[r²SCAN] Ag5Si2S7 (space group Cc): elastic constant (C46) = 2.6 GPa
[r²SCAN] Ta2SiC (space group P6_3/mmc): volume = 13.7 Å³ per atom